First-principles data

N12 predicts that C substituting for N (site 2 of 2) in Ti4ZnN3 (P63/mmc) (5.56% C) has an electronic density of states near the Fermi level (within about 0.4 eV) of 0.498 states/eV per atom.

HSE06 predicts that a neutral Cr vacancy in WCrB (Immm) (30-atom cell) has an electronic density of states near the Fermi level (within about 0.4 eV) of 0.369 states/eV per atom.

HSE06 predicts that a neutral O interstitial in ordered MgRh2Sn0.5Ge0.5 (P4/mmm) (32-atom supercell) has an electronic density of states near the Fermi level (within about 0.4 eV) of 0.236 states/eV per atom.

LDA predicts that Ga at the Zn position in Zn2Ni3Ba (P6/mmm) (25% Ga substitution) has an electronic density of states near the Fermi level (within about 0.4 eV) of 0.503 states/eV per atom.

r2SCAN gives Nb at the Ta position in CrMo2TaN2 (P4mm) (1 of 4 replaced) (remark: doubtful) an electronic density of states near the Fermi level (within about 0.4 eV) of 0.378 states/eV per atom, a degree of spin polarisation around EF of 16.42 %, a total spin moment ms of the cell of 7.696 μ_B and a maximum site-projected spin moment of 2.480 μ_B.

HSE06 gives Pb2AlLa (P-3m1) an electronic density of states near the Fermi level (within about 0.4 eV) of 0.400 states/eV per atom and a maximum phonon frequency at Γ (simulation cell) of 224.1 cm⁻¹.

HISS gives Ta at the Zr position in Al3PdZr2 (R-3m) (1 of 8 replaced) an electronic density of states near the Fermi level (within about 0.4 eV) of 0.569 states/eV per atom.

r2SCAN+SOC gives a neutral Mo-on-W antisite in Ru5Mo2W (Fmm2) (32-atom supercell) an electronic density of states near the Fermi level (within about 0.4 eV) of 0.809 states/eV per atom.